Calculated properties

formula  case  functional  remark  solute energy at the most stable free-surface site on either side of the fracture, relative to substitutional solution in bulk Cu (negative = segregates) [eV]
grain-boundary Ga in fcc Cu (Σ17 symmetric tilt, (410) plane, [001] axis)  solute concentration at the boundary of 1 atom/0.79 nm²  r2SCAN  not checked against measurements  -0.49